First-principles data

[HISS] W on Ga's site with added F near the interface of amorphous SiO₂ on amorphous InGaZnO₄ (model 2), at a depth of 2.5 Å in amorphous InGaZnO₄ from interface 1 (remark: one site in one model; the glass itself may hold the carrier; includes a wider rearrangement of the stack; the same calculation in HSE06 missed its lab check): (+2/+1) charge transition level above the a-InGaZnO₄ VBM = 2.89 eV
[HISS] V_GaH_3 near the interface of amorphous Al₂O₃ on amorphous InGaZnO₄, at a depth of 0.4 Å in amorphous InGaZnO₄ from interface 1 (remark: one site in one model; a metastable level in HSE06; the same calculation in HSE06 missed its lab check): (+2/+1) charge transition level above the a-InGaZnO₄ VBM = 2.06 eV, (+1/0) charge transition level above the a-InGaZnO₄ VBM = 0.90 eV
[r2SCAN] an O vacancy with added H near the interface of amorphous HfO2 on amorphous InGaZnO4, 1.1 Å into the amorphous HfO2 from interface 1 (remark: one site in one model; one charge is only metastable; the passivant doesn't stay bonded at the defect; a nearby site is lower; a lower state of another sort isn't counted; includes a wider rearrangement of the stack; the same calculation in HSE06 missed its lab check): (+3/+1) charge transition level above the a-InGaZnO₄ VBM = 2.59 eV